Calculated properties

| Formula | Case | Method | Remark | Total energy of the corresponding bulk phase relative to the bulk m-phase (P21/c) [meV per cation] |
|---|---|---|---|---|
| free-standing HfO₂ slab (parent phase: tetragonal P42/nmc, orientation: (110), cation layers: 6) | indexed with a = 3.6 Å, b = 3.6 Å, c = 5.2 Å, no adsorbates, symmetry imposed | LDA on r2SCAN+rVV10 geometries | not checked against measurements | 114.6 |
| unsupported 8-cation-layer (011) slab cleaved from ferroelectric o-Hf₀.₅Zr₀.₅O₂ (Pca21) | polarization along the c axis, alternating Hf/Zr layers, coverage of 5 H₂O per 37 Å² on each surface | r2SCAN on r2SCAN+rVV10 geometries | not checked against measurements | 54.6 |
| unsupported 6-cation-layer (101) slab cleaved from ferroelectric o-ZrO₂ (Pca21) | without surface passivation, polar axis along [001] | LDA on r2SCAN+rVV10 geometries | not checked against measurements | 40.1 |